Computed values

Formula  Space group  System  Functional  Remark  Result  measured
HfSn2SiO8  Immm  (010) surface, 9.8 Å film  HSE03  -  electron affinity (EA) 4.98 eV  -
CuPd7Ag10  P1, no. 1  pair in the far arrangement  rVV10  -  DOS within ~0.4 eV of EF 0.403 states/eV per atom  -
CsRbAu2SSe  Pm  -  DFT-HSE06  -  me* 0.33 m0  -
strontium hydride iodide  -  nanosheet  DFT-HSE06  -  theoretical largest eigenvalue gap in the neighborhood of the Fermi level 4.973 eV; theoretical energy gap between occupied and unoccupied states 4.973 eV  -
LiCd3Ti4Al4Ga4  Fmm2, no. 42  -  DFT-r2SCAN  -  mean atomic volume 16.4 Å³/atom  -
spinel GeCu2O4  I4_1/amd, no. 141  Ga atom occupying a Ge lattice site, 1/4 substitution  PBEsol+DMFT  -  largest paramagnetic-state d-shell local moment at long times 0.738 Bohr magnetons; largest instantaneous d-electron local moment 0.925 Bohr magnetons  -
silver indium ditelluride  I-42d, no. 122  -  HISS  -  theoretical largest eigenvalue gap in the neighborhood of the Fermi level 1.273 eV; theoretical energy gap between occupied and unoccupied states 1.273 eV  band gap 0.95 eV (300 K, thermal gap)
Li2HgBr4  I-4, no. 82  -  DFT-HSE06  -  unit cell dimension a 5.928 Å; unit-cell parameter c 12.00 Å; mass density 4.207 g/cm³; mean nearest-neighbour (NN) spacing 2.554 Å; average nearest-neighbor distance around Li (CN = 4) 2.540 Å  -
Y4Cd4AlGa3  Imm2, no. 44  -  DFT-r2SCAN  -  mean atomic volume 22.5 Å³/atom  -
TiIrP  P31m  Te substituting for P (9-fold site), 1 in 9  PET-OMAD-S (machine-learned potential)  -  energy of substitution 3.10 eV  -
Sc5SeS5  P-1, no. 2  -  PET-OMat-S (machine-learned potential)  -  mean atomic volume 19.7 Å³/atom  -
LiSnS2  R-3m, no. 166  neutral Li interstitial, supercell of 28 atoms  SG4  -  DOS within ~0.4 eV of EF 0.289 states/eV per atom  -
WRhPt  Imm2  -  BLYP  doubtful: it includes the strain energy of another functional's geometry  formation energy -0.23 eV per atom  -
MnCrPt6  P4/mmm, no. 123  -  DFT (LDA)  -  DOS within ~0.4 eV of EF 1.002 states/eV per atom; electron spin polarization in an energy window around EF 53.40 %; maximum atom-resolved spin moment 3.636 Bohr magnetons; element-resolved orbital moment for the most magnetic element 0.054 Bohr magnetons; ΔH_mix relative to MnPt3 (Pm-3m) and CrPt3 (Pm-3m) 4.871 meV/atom  -
Zr8ZnN4  P-1  neutral N vacancy, 26-atom cell, from the pure elements  DFT-PBEsol  doubtful: it relaxed to a cell whose proportions differ from the given one's by over 8%  E_form 4.24 eV  -
LaIrAl6  P4/mmm, no. 123  neutral Ir-on-La antisite, supercell of 32 atoms  DFT-HSE06  -  DOS within ~0.4 eV of EF 0.356 states/eV per atom  -